Computed values

With LAK ΔSCF on r2SCAN geometries, we obtain for an O atom (neighbours In at 2.06 Å (which has 5 O), In at 2.08 Å (5 O), In at 2.09 Å (4 O); 2.54 Å from the defect) at an O vacancy with one H 3.3 Å away (charge -1; as H on metal; the missing O was bonded to 3 In and 1 Zn; the metals nearest to the vacant site are In at 1.8 Å, In at 1.9 Å, In at 2.0 Å, In at 3.4 Å and In at 3.5 Å) in amorphous oxide of In and Zn in the atomic ratio 2:1 (remark: not checked against measurements; a learned potential made the glass; metals trap two of the electrons, and in HSE06 such forms are almost never as stable as charge +1; without the cell's charged background, about 0.2 eV higher per unit of positive charge) a core-level O 1s binding-energy shift (relative to its element's mean in the defect-free film) of -0.87 eV.

With r2SCAN+rVV10, we obtain for the etch step (*O)3SiF + HCl(g) → (*O)2SiClF + *OH (HCl breaking the Si-O back bond) on amorphous SiO2 surface with 4.1 fluorine atoms per square nanometer (Si center, neighbors before reaction F (1.56 Å), O (1.61 Å), O (1.62 Å) and O (1.64 Å), scission of the 1.64 Å bond, 1.45 nm² cell) (remark: one patch of a glass that a learned potential made; one site of one small amorphous model; the surface is metastable, as it has a lower form) a length of the new Si-Cl bond in the product of 2.00 Å and a length of the new O-H bond in the product of 0.96 Å.

With RPBE//rev-vdW-DF2, we obtain for the reaction Co(EtCp)2(g) + 28 H2O(g) → Co(s) + 14 CO2(g) + 37 H2(g) (remark: this method missed its lab check, putting depositions too far uphill) an electronic reaction energy of 11.70 eV, a reaction free energy with each gas at 1 bar (200 °C) of -5.91 eV, a reaction free energy with each gas at 1 bar (300 °C) of -8.23 eV and a reaction free energy with each gas at 1 bar (400 °C) of -10.64 eV.

Calculations on the reaction Ir(hfac)(CO)2* → Ir(CF3C(O)CC(CF3)O)(CO)2* + H* on Ir(111) precovered with 15.5 Zn per nm² (1.61 nm² cell, hfac: hexafluoroacetylacetonate) with harmonic transition-state theory on r2SCAN+rVV10//rev-vdW-DF2 (remark: the same calculation in rev-vdW-DF2 missed its lab check on clean surfaces' barriers; may be too fast, as any rise to the separated fragments isn't counted) yield a log10 of the forward rate constant in s⁻¹ (200 °C) of -8.1, a log10 of the forward rate constant in s⁻¹ (300 °C) of -4.2, a log10 of the forward rate constant in s⁻¹ (400 °C) of -1.4 and a log10 of the reaction probability per collision from the gas (300 °C) of -7.8.

Calculations on the (N_{O} + Zn_{In}) complex in c-In2O3 (charge +3, spin 1/2, on the In site with 6 O at a mean 2.19 Å, about C1 symmetry, nucleus: Zn with 1 N at 1.93 Å and 3 O at 1.93 to 1.95 Å, part of the defect, 1.93 Å from the atom with the most spin) with r2SCAN on HSE06 geometries yield a quadrupole coupling eQVzz/h of ⁶⁷Zn of 28.0 MHz and a net spin on the atom (in its Voronoi cell) of 0.030 electrons.

Calculations on an isolated 0.51 nm thick (10-10) slab of Ti [P6_3/mmc] (4 atomic layers, both surfaces Ti-terminated and cleaved 0.85 Å above the next layer, T = 300 K, transport along [1-210]) with RPBE on rescaled r2SCAN geometries (remark: not checked against measurements; a lower magnetic state may have been missed; functionals differ widely on its moments) yield a ballistic conductance per width (Fermi level shifted by -0.2 eV) of 6.57 G₀/nm, a ballistic conductance per width (Fermi level shifted by -0.1 eV) of 6.79 G₀/nm, a ballistic conductance per width (Fermi level shifted by +0.1 eV) of 6.66 G₀/nm and a ballistic conductance per width (Fermi level shifted by +0.2 eV) of 6.55 G₀/nm.

Calculations on a 2-atom In nanocluster on β-Si3N4(10-10) whose surface holds 4.5 NH2 and 4.5 NH per nm² (no reaction with the surface) with DFT (PBEsol) (remark: the same calculation in r2SCAN+rVV10 missed its lab check; may include a change of the surface itself) yield an energy of the heaped or upright form less the flat-lying form of 0.22 eV.

Calculations on the (Y_{Ti} + H_{i}) complex in anatase (TiO2) (charge 0, C1 but nearly Cs symmetry, local vibrational mode: the 2nd highest of 2, a bend or wag of H across its bond to O) with r2SCAN meta-GGA yield an isotope shift of the harmonic wavenumber (¹⁸O in place of ¹⁶O at an O 0.97 Å from the defect's H) of -2.0 cm-1.

Calculations on the aqueous conversion of [Ru(NO3)(OH)3(H2O)2] (octahedral, triplet, ligand bound by 1 O) to [Ru(NO3)(OH)3(H2O)] (trigonal bipyramidal, singlet, ligand bound by 1 O) (balanced by liquid water; ligand, in any protonation state: nitrate) with LC-ωPBE-D3(BJ)/SMD//B3LYP-D4 with no outer waters (remark: not checked against measurements) yield a standard Gibbs energy change at 25 °C of -0.5 kJ/mol.

Calculations on the band of the C-C stretch of CH bonded to two C, Mo and Pt (mixed with the bend of CH bonded to two C and three Mo; the higher in wavenumber of 2 such; one mode per cell) at the reacting site after the step Pt(MeCp)Me3 → Pt(MeCp)Me2* + Me* on bare Mo(110) (1.1 nm² cell) with r2SCAN+rVV10 (remark: such values missed their lab check in r2SCAN+rVV10; other bonds also changed, which the equation doesn't show; the product may have lower forms) yield a harmonic wavenumber of 860 cm-1.

Calculations on randomly placed P atoms on Al sites in NiAl [Pm-3m] (11.8 per 100 lattice sites, or 24% of the Al sites) with DFT (PBEsol) (remark: many defects may have changed form on relaxing; not fully relaxed) yield a root-mean-square displacement of the atoms from their lattice sites of 0.27 Å and a largest principal strain against the perfect crystal at equal volume (in any cell, uncertain by up to 2 points) of 1.6 %.

Calculations on Pbcn-phase Hf0.75Zr0.25O2 with Ba substituting 3.12% of the cations, compensated by O vacancies at 1.56% of O sites (cell and ions relaxed to zero stress, single Hf23Zr8BaO63 SQS cell) with r2SCAN+rVV10 yield a mean Bader charge of Ba of 1.56 e, a mean Bader charge of Hf of 2.73 e, a mean Bader charge of Zr of 2.69 e and a mean Bader charge of O of -1.36 e.

With r2SCAN meta-GGA, we obtain for an O vacancy holding one H in amorphous Sn-Zn oxide (Sn:Zn = 1:1) (q = 0, H–Zn = 1.67 Å, H–Sn = 2.03 Å, nearest O at 2.61 Å from H) (remark: a learned potential made the glass) a Bader charge of H of -0.45 e.

With r2SCAN meta-GGA, we obtain for an O atom (bonded to 2 Ga and 1 Zn; 3.10 Å from the defect) at an O vacancy holding one H (charge -1; as H on metal; the missing O was bonded to 1 In, 2 Ga and 1 Zn; nearest metals In at 1.6 Å, Ga at 2.0 Å, Ga at 2.1 Å, Zn at 2.7 Å and Ga at 3.5 Å) in a-InGaZnO (In:Ga:Zn = 2:3:1) (remark: such values missed their lab check; a learned potential made the glass; it may ionize in a larger cell; metals trap two of the electrons, and in HSE06 such forms are almost never as stable as charge +1) a quadrupole coupling C_Q of ¹⁷O of 5.55 MHz and a field-gradient asymmetry η of 0.46.

With CCSD(T)//ωB97X-D3(BJ), we obtain for gaseous MgCp(SiH3) (name: (cyclopentadienyl)(silyl)magnesium) (remark: not checked against measurements) a vertical ionization energy of 8.95 eV, an adiabatic ionization energy of 8.18 eV, an adiabatic electron affinity of 0.17 eV and an anion vertical detachment energy of 0.79 eV.

With r2SCAN meta-GGA, we obtain for wurtzite ZnO with Na on 16.7% of the cation sites and Ga on 16.7% of the cation sites (stress-free, one quasi-random Zn32Na8Ga8O48 cell, lowest unconstrained path found for polarization reversal in 48 formula units) (remark: not checked against measurements) a switching barrier of 42.8 meV per formula unit.